Relaxed structures from a DFT study of these cases:
- an N vacancy with added H near the interface of SiO2 on GaN(1-100)
- an N vacancy near the interface of SiO2 on GaN(1-100)

They can include metastable forms and reference structures, such as a clean host or a free molecule. Learned potentials proposed many of the starting structures, and made any amorphous part.

A periodic cell (Ga80H5N79O70Si35, charge -1, net moment 1 μB), relaxed in HSE06:
269
Lattice="12.7344 0 0 0 10.3688 0 -0.7418 0.9081 25.2844" pbc="T T T"
N 10.876 4.719 0.413
Ga 10.893 2.744 0.583
N 4.564 4.864 0.638
Ga 10.92 7.95 0.632
Ga 1.381 8.066 0.609
N 10.84 9.906 0.63
N 1.456 10.057 0.588
Ga 1.392 2.816 0.673
N 7.696 4.635 0.692
N 1.384 4.769 0.661
Ga 7.72 8.039 0.666
Ga 4.583 2.906 0.798
Ga 4.538 8.085 0.792
N 4.612 10.04 0.806
Ga 7.719 2.72 0.927
N 7.685 10.009 0.879
Ga 12.508 0.26 1.483
Ga 9.32 5.385 1.537
Ga 12.47 5.444 1.464
N 12.5 2.21 1.557
Ga 2.953 5.504 1.594
N 9.321 7.333 1.589
N 12.533 7.397 1.568
Ga 9.332 0.234 1.701
Ga 2.978 0.308 1.678
N 9.39 2.178 1.706
N 2.97 2.258 1.667
Ga 6.158 5.452 1.655
N 2.912 7.446 1.657
N 6.147 7.394 1.659
Ga 6.137 0.293 1.816
N 6.103 2.231 1.818
N 12.489 4.809 3.334
Ga 12.496 2.847 3.402
N 2.957 4.833 3.424
N 9.326 4.797 3.4
Ga 9.321 7.994 3.429
Ga 12.513 8.029 3.403
N 12.512 9.995 3.351
Ga 9.353 2.846 3.506
Ga 2.953 2.879 3.493
N 6.137 4.824 3.484
Ga 2.932 8.05 3.485
Ga 6.141 8.025 3.495
N 2.956 10.008 3.477
N 9.328 9.953 3.495
Ga 6.135 2.876 3.597
N 6.133 9.975 3.582
Ga 1.34 0.274 4.35
Ga 10.925 5.442 4.329
Ga 1.337 5.453 4.331
N 10.924 7.39 4.326
Ga 10.941 0.249 4.351
Ga 4.529 0.274 4.441
Ga 7.75 0.253 4.434
N 1.343 2.23 4.358
N 4.524 2.228 4.441
N 7.759 2.212 4.431
N 10.944 2.205 4.384
Ga 7.75 5.445 4.386
Ga 4.532 5.466 4.398
N 1.344 7.403 4.369
N 4.533 7.411 4.392
N 7.736 7.389 4.383
Ga 1.349 2.862 6.205
Ga 10.92 2.855 6.218
N 1.351 4.815 6.174
N 4.543 4.818 6.228
N 7.738 4.808 6.219
N 10.911 4.807 6.172
Ga 1.36 8.038 6.21
Ga 4.539 8.041 6.238
Ga 7.718 8.034 6.224
Ga 10.905 8.032 6.165
N 1.357 9.998 6.178
N 4.538 9.993 6.247
N 7.73 9.986 6.247
N 10.918 9.989 6.178
Ga 4.538 2.866 6.266
Ga 7.748 2.856 6.264
Ga 2.938 0.264 7.137
Ga 9.337 0.263 7.129
Ga 12.503 0.265 7.106
N 2.936 2.22 7.129
N 12.501 2.218 7.12
Ga 9.338 5.445 7.146
Ga 12.494 5.448 7.125
Ga 2.933 5.458 7.139
N 2.956 7.408 7.137
N 9.316 7.394 7.082
N 12.487 7.394 7.059
Ga 6.133 0.259 7.158
N 6.146 2.218 7.156
N 9.339 2.219 7.162
Ga 6.144 5.449 7.153
N 6.125 7.401 7.159
Ga -0.262 8.029 8.891
Ga 9.311 8.04 8.916
N -0.239 9.993 8.915
N 9.32 10.001 8.947
Ga -0.244 2.867 8.957
Ga 2.948 2.861 8.963
Ga 6.151 2.859 8.995
Ga 9.332 2.86 9.015
N -0.245 4.807 8.958
N 2.942 4.811 8.967
N 6.15 4.814 8.99
N 9.335 4.802 8.983
Ga 2.945 8.046 9.005
Ga 6.116 8.032 9.016
N 2.953 9.996 8.953
N 6.131 9.983 8.977
N 1.35 2.223 9.836
N 1.332 7.385 9.75
N 10.872 7.371 9.758
N 4.553 2.197 9.865
N 7.729 2.227 9.943
N 10.924 2.242 9.924
Ga 7.759 5.428 9.928
Ga 1.332 5.466 9.911
Ga 4.533 5.455 9.89
N 7.739 7.382 9.854
Ga 1.349 10.627 9.86
Ga 4.532 10.6 9.906
Ga 7.729 10.637 9.874
Ga 10.927 10.652 9.857
Ga 10.926 5.438 9.956
N 4.522 7.408 10
Ga 1.348 2.881 11.646
Ga 0.902 8.001 11.604
Ga 11.111 8.033 11.592
N 1.368 9.953 11.629
N 10.906 10.008 11.64
Ga 4.543 2.853 11.67
N 4.557 4.817 11.696
Ga 7.852 8.042 11.652
N 4.542 9.95 11.729
N 7.731 9.991 11.679
Ga 7.729 2.857 11.805
Ga 10.98 2.873 11.794
N 7.803 4.8 11.786
N 10.963 4.829 11.828
N 1.324 4.867 11.756
Ga 4.634 8.026 11.89
N 2.941 2.201 12.505
N -0.159 2.047 12.608
N 9.346 2.178 12.636
N 6.322 7.34 12.65
N 9.46 7.449 12.593
Ga -0.216 10.404 12.63
Ga 9.35 10.61 12.567
N 6.103 2.153 12.722
Ga 2.959 5.411 12.689
Ga 6.17 5.384 12.651
Ga 2.902 10.557 12.652
Ga 6.141 10.554 12.664
Ga 9.393 5.468 12.793
Ga -0.211 5.512 13.018
H 2.556 7.734 13.346
N 3.462 7.258 13.426
H 9.358 2.458 13.616
O -0.099 9.04 13.938
Si 2.892 2.818 14.149
H 2.845 10.146 14.128
Si 0.056 2.607 14.242
O 2.833 4.403 14.171
O 5.957 4.42 14.181
Si 9.409 8.189 14.21
O 6.175 9.549 14.194
O 9.41 9.784 14.165
Si 5.76 2.846 14.323
O -0.263 4.152 14.297
Si 6.536 7.994 14.283
Si 12.232 7.565 14.497
O 9.317 5.032 14.583
O 1.543 2.195 14.785
O 4.284 2.333 14.802
O 8.009 7.679 14.854
O 10.668 7.609 15.006
O 11.765 1.675 15.087
Si 3.97 7.358 15.146
O 5.552 7.072 15.177
O 6.679 2.203 15.456
O 3.869 8.839 15.829
O 0.244 7.189 15.887
Si 9.325 4.657 16.139
O 3.156 6.326 16.072
O 10.265 3.36 16.36
Si 11.329 2.198 16.543
O 7.874 4.154 16.657
Si 7.233 2.705 16.879
O 8.189 1.466 17.209
O -0.107 2.78 17.301
O 9.761 5.737 17.27
O 10.74 0.962 17.396
Si 3.988 9.153 17.416
Si 0.192 7.499 17.464
O 0.486 9.085 17.605
Si 2.93 6.39 17.68
O 2.86 10.278 17.701
O 6.218 2.878 18.116
O 1.374 6.558 18.07
O 5.362 9.646 18.124
Si 9.35 1.067 18.209
O 3.716 7.727 18.153
O 11.576 7.212 18.286
O 3.558 5.092 18.398
Si 1.479 9.977 18.491
Si 10.18 6.483 18.631
Si 0.413 2.509 18.797
O 9.01 10.04 18.868
O 0.795 0.961 18.981
O 1.677 3.432 19.039
O 9.002 7.5 19.08
O 9.481 2.261 19.297
O 4.14 2.727 19.547
Si 3.107 3.954 19.461
Si 5.735 2.503 19.6
O 1.871 9.074 19.745
Si 5.691 9.806 19.722
O 12.017 2.921 19.86
Si 8.602 8.852 19.853
O 6.079 0.981 19.984
O 10.426 5.571 19.969
O 6.996 8.916 20.126
Si 10.618 2.386 20.442
O 4.374 9.469 20.626
O 6.414 3.4 20.771
O 3.035 4.584 20.941
O 3.233 7.168 20.929
Si 2.936 8.74 20.885
O 10.872 0.888 20.954
O 8.14 5.332 21.168
O 5.408 5.761 21.229
O 9.481 9.024 21.218
Si 9.738 5.056 21.343
O 10.063 3.473 21.495
Si 6.666 4.783 21.555
Si 3.814 5.833 21.569
O 12.088 8.986 21.783
Si 10.732 9.89 21.799
O 2.091 9.126 22.196
O 10.319 5.738 22.726
Si 0.601 9.29 22.805
O 0.323 10.877 23.11
O 6.685 4.701 23.176
O 3.45 5.793 23.152
O 10.522 10.424 23.304
O 2.625 0.935 23.829
O 8.206 11.065 23.807
O 8.254 6.629 23.944
O 5.42 11.11 23.868
Si 9.858 6.471 24.105
O 5.613 6.839 24.118
O 0.541 8.436 24.166
Si 9.74 1.046 24.273
Si 1.09 1.31 24.253
Si 6.884 5.881 24.253
O 10.088 2.607 24.355
O 0.769 2.869 24.354
Si 4.027 6.644 24.383
O 10.43 7.927 24.355
H 7.009 8.766 24.433
Si 6.856 1.194 24.527
Si 4.026 1.336 24.489
O 4.075 2.928 24.538
O 3.471 8.123 24.514
O 6.956 2.763 24.648
H 0.675 6.022 24.983

A periodic cell (Ga80H5N79O70Si35, charge -1, net moment 1 μB), relaxed in HSE06:
269
Lattice="12.7344 0 0 0 10.3688 0 -0.7418 0.9081 25.2844" pbc="T T T"
N 10.883 4.7 0.43
Ga 10.897 2.725 0.596
N 4.568 4.841 0.632
Ga 10.924 7.931 0.645
Ga 1.387 8.043 0.615
N 10.846 9.886 0.635
N 1.461 10.034 0.597
Ga 1.397 2.794 0.68
N 7.704 4.611 0.702
N 1.388 4.747 0.666
Ga 7.729 8.017 0.682
Ga 4.588 2.884 0.801
Ga 4.544 8.062 0.803
N 4.617 10.017 0.817
Ga 7.726 2.696 0.935
N 7.691 9.987 0.892
Ga 12.514 0.237 1.491
Ga 9.326 5.364 1.549
Ga 12.476 5.423 1.474
N 12.505 2.187 1.565
Ga 2.96 5.481 1.595
N 9.329 7.311 1.609
N 12.539 7.376 1.578
Ga 9.339 0.212 1.711
Ga 2.982 0.285 1.687
N 2.976 2.235 1.672
N 9.396 2.155 1.718
Ga 6.163 5.429 1.654
N 2.916 7.422 1.668
N 6.153 7.372 1.671
Ga 6.142 0.27 1.827
N 6.108 2.208 1.823
N 12.495 4.785 3.341
Ga 12.502 2.822 3.409
N 2.965 4.809 3.425
N 9.334 4.774 3.411
Ga 9.331 7.972 3.449
Ga 12.519 8.006 3.415
N 12.517 9.971 3.36
Ga 9.36 2.822 3.515
Ga 2.96 2.854 3.497
N 6.145 4.801 3.484
Ga 2.936 8.024 3.497
Ga 6.147 8.002 3.51
N 9.336 9.93 3.507
N 2.959 9.982 3.486
Ga 6.141 2.853 3.6
N 6.137 9.951 3.593
Ga 1.344 5.427 4.332
Ga 10.932 5.419 4.338
Ga 1.344 0.247 4.361
Ga 7.756 0.23 4.443
Ga 10.948 0.225 4.364
N 1.349 2.203 4.361
N 4.531 2.202 4.443
N 7.764 2.189 4.436
N 10.951 2.181 4.393
Ga 4.542 5.442 4.396
Ga 7.756 5.423 4.39
N 1.347 7.378 4.386
N 4.536 7.387 4.407
N 7.745 7.367 4.4
N 10.935 7.368 4.351
Ga 4.532 0.247 4.451
Ga 1.357 2.831 6.207
Ga 10.927 2.831 6.225
N 1.358 4.786 6.172
N 4.561 4.79 6.221
N 7.749 4.786 6.222
N 10.919 4.785 6.179
Ga 1.361 8.01 6.228
Ga 7.727 8.012 6.242
Ga 10.919 8.009 6.195
N 1.355 9.968 6.19
N 10.926 9.965 6.194
Ga 4.547 2.838 6.266
Ga 7.753 2.833 6.266
Ga 4.541 8.014 6.258
N 4.536 9.965 6.256
N 7.736 9.964 6.255
N 2.944 2.184 7.122
N 12.508 2.189 7.125
Ga 2.951 5.426 7.121
Ga 9.343 5.425 7.149
Ga 12.505 5.421 7.124
N 9.329 7.376 7.112
N 12.499 7.369 7.113
Ga 9.341 10.611 7.137
Ga 12.509 10.604 7.128
N 6.153 2.194 7.157
N 9.345 2.198 7.166
Ga 6.157 5.426 7.157
N 2.95 7.377 7.159
N 6.134 7.378 7.172
Ga 2.936 10.598 7.151
Ga 6.134 10.603 7.162
N 2.973 4.768 8.932
Ga 9.317 8.029 8.947
N -0.245 9.958 8.941
Ga -0.228 2.832 8.96
Ga 2.96 2.814 8.955
Ga 6.157 2.839 8.995
Ga 9.333 2.847 9.014
N -0.231 4.78 8.955
N 6.176 4.793 8.99
N 9.344 4.791 8.986
Ga -0.244 8.001 8.956
Ga 2.943 8.004 9.034
Ga 6.117 8.007 9.035
N 2.943 9.951 8.966
N 6.125 9.959 8.975
N 9.32 9.988 8.957
N 1.362 2.139 9.816
N 10.878 7.373 9.836
N 4.562 2.164 9.856
N 7.735 2.22 9.947
N 10.929 2.231 9.919
Ga 1.381 5.421 9.857
Ga 4.552 5.422 9.885
Ga 7.773 5.418 9.947
Ga 10.932 5.434 9.935
N 1.342 7.354 9.87
N 7.75 7.372 9.884
Ga 1.347 10.541 9.901
Ga 4.527 10.569 9.911
Ga 7.715 10.627 9.868
Ga 10.919 10.639 9.867
N 4.523 7.372 9.994
Ga 1.411 2.8 11.608
N 1.468 4.74 11.639
Ga 4.553 2.821 11.665
N 4.596 4.771 11.675
Ga 7.813 8.039 11.688
Ga 11.027 8.071 11.677
N 1.328 9.846 11.695
N 4.517 9.921 11.72
N 7.702 9.986 11.661
N 10.882 10.033 11.67
Ga 7.724 2.869 11.81
Ga 10.98 2.877 11.771
N 7.839 4.812 11.814
N 10.983 4.851 11.804
Ga 0.883 7.884 11.767
Ga 4.551 7.983 11.906
N 2.964 2.133 12.501
Ga 9.297 10.64 12.549
N -0.147 2.087 12.587
N 9.355 2.204 12.622
N 6.288 7.331 12.644
Ga -0.236 10.465 12.645
N 6.112 2.136 12.719
Ga -0.041 5.412 12.692
Ga 3.017 5.429 12.683
Ga 6.168 5.383 12.655
N 9.422 7.49 12.717
Ga 2.901 10.485 12.687
Ga 6.109 10.535 12.655
Ga 9.424 5.501 12.836
N 3.31 7.266 13.238
H 9.374 2.463 13.608
H 11.961 6.822 13.865
Si 2.911 2.792 14.129
O 2.882 4.374 14.13
O -0.266 9.303 14.111
Si 0.077 2.72 14.2
O -0.138 4.296 14.169
O 5.992 4.404 14.178
O 6.069 9.54 14.182
O 9.14 9.879 14.164
H 2.798 10.193 14.178
Si 5.769 2.834 14.32
Si 6.379 7.975 14.286
Si 9.206 8.294 14.314
O 9.493 5.108 14.631
O 1.529 2.233 14.765
O 4.297 2.309 14.799
Si 11.95 7.971 14.82
Si 3.732 7.417 14.938
O 7.839 7.674 14.913
O 11.706 1.886 15.045
O 5.325 7.08 15.11
O 10.414 7.979 15.322
O 6.696 2.207 15.454
O 3.73 8.885 15.715
O 2.895 6.436 15.932
O 0.056 7.391 16.042
Si 9.412 4.739 16.188
Si 11.398 2.285 16.573
O 10.409 3.523 16.553
O 7.952 4.178 16.578
Si 7.29 2.747 16.845
O 8.245 1.508 17.176
O 0.048 2.716 17.271
O 9.748 5.854 17.315
Si 3.929 9.175 17.298
O 10.789 1.034 17.389
Si 2.833 6.454 17.553
Si 0.116 7.628 17.631
O 2.812 10.305 17.644
O 0.379 9.22 17.759
O 3.679 7.746 18.032
O 5.299 9.667 18.041
O 6.303 2.985 18.09
O 1.318 6.65 18.101
Si 9.382 1.065 18.184
O 3.484 5.141 18.231
O 11.525 7.312 18.47
Si 1.497 10.057 18.545
Si 10.145 6.519 18.721
Si 0.456 2.563 18.819
O 9.069 9.99 18.761
O 0.921 1.058 19.121
O 1.629 3.578 19.115
O 8.932 7.475 19.192
O 9.443 2.19 19.348
O 4.13 2.799 19.373
Si 3.118 4.048 19.366
Si 5.719 2.573 19.524
Si 5.656 9.866 19.63
O 1.911 9.097 19.745
O 11.959 2.963 19.762
Si 8.585 8.902 19.834
O 6.044 1.043 19.869
O 10.42 5.547 20.004
O 6.979 9.016 20.058
Si 10.629 2.369 20.433
O 4.381 9.547 20.6
O 6.336 3.436 20.756
O 10.982 0.893 20.946
O 3.168 4.652 20.855
O 3.308 7.227 20.92
Si 2.97 8.786 20.89
O 8.164 5.273 21.212
O 5.491 5.855 21.245
O 9.461 9.118 21.196
Si 9.759 5.016 21.381
O 10.098 3.436 21.517
Si 3.892 5.892 21.545
Si 6.669 4.785 21.568
O 12.086 8.965 21.794
Si 10.754 9.907 21.789
O 2.1 9.127 22.199
O 10.346 5.703 22.758
Si 0.607 9.27 22.809
O 3.489 5.802 23.12
O 0.327 10.855 23.122
O 6.654 4.679 23.191
O 10.531 10.434 23.294
O 2.63 0.911 23.841
O 8.211 11.04 23.818
O 8.263 6.588 23.945
O 5.426 11.083 23.882
Si 9.866 6.447 24.123
O 5.628 6.836 24.146
O 0.55 8.413 24.17
Si 9.743 1.033 24.279
Si 1.095 1.288 24.263
Si 6.886 5.857 24.263
O 10.084 2.595 24.368
O 0.774 2.847 24.361
Si 4.038 6.631 24.379
O 10.425 7.911 24.366
Si 6.861 1.169 24.538
Si 4.032 1.312 24.499
O 4.081 2.904 24.543
O 3.475 8.106 24.523
H 7.039 8.743 24.45
O 6.965 2.739 24.656
H 0.676 5.999 24.989

A periodic cell (Ga80H5N79O70Si35, charge -2), relaxed in HSE06:
269
Lattice="12.7344 0 0 0 10.3688 0 -0.7418 0.9081 25.2844" pbc="T T T"
N 10.879 4.715 0.416
Ga 10.894 2.74 0.591
N 4.567 4.859 0.639
Ga 10.922 7.946 0.64
Ga 1.384 8.061 0.61
N 10.841 9.902 0.636
N 1.457 10.053 0.591
Ga 1.394 2.812 0.681
N 7.699 4.631 0.695
N 1.386 4.765 0.666
Ga 7.722 8.035 0.675
Ga 4.584 2.902 0.805
Ga 4.54 8.077 0.796
N 4.614 10.034 0.811
Ga 7.72 2.716 0.935
N 7.686 10.005 0.886
Ga 12.51 0.256 1.492
Ga 9.323 5.381 1.545
Ga 12.473 5.44 1.474
N 12.502 2.206 1.562
Ga 2.956 5.499 1.601
N 9.323 7.329 1.595
N 12.537 7.393 1.571
Ga 9.334 0.231 1.71
Ga 2.979 0.303 1.686
N 9.391 2.175 1.712
N 2.972 2.253 1.673
Ga 6.159 5.447 1.661
N 2.914 7.442 1.661
N 6.148 7.39 1.664
Ga 6.138 0.289 1.825
N 6.104 2.227 1.824
N 12.49 4.805 3.339
Ga 12.498 2.843 3.413
N 2.959 4.829 3.428
N 9.327 4.793 3.405
Ga 9.321 7.99 3.441
Ga 12.516 8.025 3.413
N 12.514 9.991 3.355
Ga 9.354 2.842 3.516
Ga 2.955 2.874 3.503
N 6.136 4.82 3.487
Ga 2.934 8.045 3.494
Ga 6.14 8.02 3.506
N 9.328 9.949 3.5
N 2.957 10.003 3.481
Ga 6.135 2.872 3.606
N 6.132 9.97 3.586
Ga 1.339 5.449 4.344
Ga 10.926 5.438 4.342
N 10.927 7.386 4.33
Ga 7.749 0.249 4.445
Ga 10.941 0.245 4.361
Ga 1.342 0.269 4.362
N 1.345 2.226 4.362
N 4.525 2.223 4.447
N 7.759 2.208 4.434
N 10.945 2.202 4.388
Ga 7.75 5.441 4.396
Ga 4.532 5.461 4.41
N 1.347 7.399 4.375
N 4.532 7.406 4.4
N 7.735 7.385 4.387
Ga 4.529 0.269 4.454
Ga 1.351 2.857 6.218
Ga 10.919 2.852 6.229
N 1.352 4.81 6.18
N 4.542 4.812 6.233
N 7.736 4.803 6.222
N 10.911 4.803 6.178
Ga 1.363 8.032 6.226
Ga 7.713 8.028 6.238
Ga 10.906 8.026 6.179
N 1.359 9.992 6.184
N 10.918 9.984 6.181
Ga 4.538 2.86 6.28
Ga 7.745 2.851 6.275
Ga 4.538 8.034 6.258
N 4.537 9.986 6.253
N 7.727 9.982 6.25
Ga 9.334 0.259 7.137
Ga 12.503 0.26 7.117
N 2.936 2.212 7.135
N 12.502 2.214 7.123
Ga 12.496 5.445 7.141
N 9.313 7.389 7.08
N 12.49 7.389 7.065
N 6.145 2.211 7.161
N 9.338 2.214 7.163
Ga 6.143 5.444 7.17
Ga 9.335 5.441 7.159
Ga 2.933 5.452 7.159
N 2.955 7.402 7.151
N 6.125 7.396 7.171
Ga 2.94 10.624 7.156
Ga 6.131 10.62 7.176
Ga -0.26 8.02 8.91
Ga 9.304 8.034 8.924
N -0.239 9.987 8.916
N 9.316 9.996 8.944
Ga -0.243 2.866 8.969
Ga 2.951 2.853 8.979
Ga 6.146 2.851 9.011
Ga 9.326 2.856 9.025
N -0.243 4.804 8.965
N 2.941 4.803 8.976
N 6.149 4.805 8.994
N 9.328 4.797 8.987
Ga 2.95 8.032 9.041
Ga 6.108 8.019 9.05
N 2.953 9.985 8.963
N 6.13 9.973 8.986
N 10.863 7.363 9.747
N 1.348 2.22 9.838
N 1.329 7.38 9.774
N 4.552 2.175 9.867
N 7.726 2.222 9.95
N 10.921 2.237 9.918
Ga 4.532 5.444 9.918
Ga 1.335 5.46 9.946
N 7.741 7.376 9.865
Ga 1.348 10.627 9.871
Ga 4.532 10.577 9.936
Ga 7.728 10.631 9.886
Ga 10.924 10.647 9.859
Ga 7.752 5.421 9.95
Ga 10.923 5.436 9.964
N 4.526 7.395 10.028
Ga 0.865 8.041 11.606
Ga 11.127 8.03 11.594
N 1.359 9.955 11.628
N 10.896 10.014 11.633
Ga 4.538 2.837 11.681
Ga 1.359 2.886 11.658
N 4.563 4.778 11.698
Ga 7.871 8.038 11.672
N 4.547 9.921 11.748
N 7.738 9.988 11.681
Ga 7.717 2.86 11.822
Ga 10.974 2.868 11.793
N 7.791 4.799 11.802
N 10.954 4.816 11.823
N 1.336 4.853 11.775
Ga 4.628 7.981 11.984
N 2.938 2.165 12.5
N -0.166 2.046 12.601
N 9.341 2.179 12.638
N 9.487 7.45 12.6
Ga -0.226 10.407 12.626
Ga 9.349 10.61 12.57
N 6.102 2.137 12.731
Ga 6.14 5.404 12.682
H 1.599 7.249 12.687
N 6.394 7.343 12.687
Ga 2.899 10.507 12.673
Ga 6.141 10.534 12.676
Ga 2.983 5.457 12.757
Ga 9.39 5.473 12.791
Ga -0.208 5.496 13.02
N 3.658 7.128 13.398
H 9.36 2.463 13.617
O -0.132 9.055 13.934
Si 2.877 2.78 14.142
Si 0.049 2.595 14.236
O 2.781 4.355 14.172
O 5.952 4.406 14.197
Si 9.444 8.193 14.219
O 6.235 9.56 14.215
O 9.449 9.79 14.168
H 2.834 10.151 14.156
Si 5.747 2.834 14.327
O -0.278 4.138 14.306
Si 6.579 7.997 14.328
Si 12.246 7.561 14.47
O 9.331 5.019 14.581
O 1.526 2.152 14.78
O 4.274 2.311 14.802
O 8.062 7.692 14.891
Si 4.011 7.317 15.047
O 10.693 7.6 15.02
O 11.744 1.673 15.081
O 5.621 7.132 15.288
O 6.663 2.197 15.471
O 3.847 8.802 15.781
O 0.272 7.174 15.854
O 3.221 6.287 16.031
Si 9.33 4.66 16.137
O 10.271 3.369 16.391
Si 11.334 2.201 16.539
O 7.878 4.159 16.652
Si 7.231 2.715 16.878
O 8.191 1.48 17.22
O -0.09 2.771 17.288
O 9.759 5.741 17.273
O 10.748 0.971 17.407
Si 0.228 7.471 17.427
Si 4.006 9.113 17.352
Si 2.975 6.367 17.62
O 0.501 9.061 17.586
O 2.887 10.248 17.679
O 1.414 6.531 18.025
O 6.23 2.9 18.127
O 3.739 7.705 18.131
O 5.374 9.624 18.084
Si 9.355 1.079 18.21
O 11.619 7.176 18.27
O 3.584 5.074 18.38
Si 1.505 9.953 18.458
Si 10.209 6.483 18.621
Si 0.436 2.489 18.777
O 9.019 10.053 18.874
O 0.822 0.942 18.952
O 1.694 3.416 19.033
O 9.044 7.511 19.081
O 9.489 2.265 19.31
Si 3.122 3.952 19.445
Si 5.744 2.493 19.599
O 4.151 2.722 19.562
O 1.877 9.057 19.729
Si 5.696 9.79 19.677
O 12.041 2.898 19.847
Si 8.613 8.856 19.845
O 6.09 0.965 19.953
O 10.441 5.573 19.969
O 7.003 8.905 20.101
Si 10.641 2.383 20.438
O 4.384 9.467 20.599
O 6.425 3.373 20.788
O 3.038 4.588 20.927
O 3.256 7.171 20.941
Si 2.948 8.739 20.864
O 10.887 0.887 20.963
O 8.153 5.311 21.168
O 5.421 5.742 21.231
O 9.48 9.032 21.221
Si 9.755 5.053 21.339
O 10.102 3.475 21.497
Si 6.679 4.764 21.557
Si 3.825 5.826 21.563
O 12.091 8.983 21.789
Si 10.736 9.889 21.801
O 2.1 9.134 22.177
O 10.324 5.739 22.729
Si 0.614 9.29 22.798
O 3.461 5.782 23.149
O 0.33 10.877 23.11
O 6.701 4.694 23.18
O 10.526 10.422 23.309
O 2.628 0.931 23.835
O 8.208 11.061 23.813
O 8.259 6.629 23.949
O 5.422 11.105 23.874
Si 9.863 6.468 24.109
O 5.618 6.831 24.118
O 0.559 8.439 24.162
Si 9.743 1.042 24.279
Si 1.092 1.306 24.258
Si 6.89 5.876 24.256
O 10.088 2.604 24.361
O 0.772 2.866 24.359
Si 4.031 6.635 24.381
O 10.436 7.924 24.362
H 7.007 8.763 24.442
Si 6.858 1.188 24.535
Si 4.028 1.331 24.496
O 4.077 2.923 24.544
O 3.477 8.115 24.515
O 6.955 2.758 24.656
H 0.677 6.016 24.989
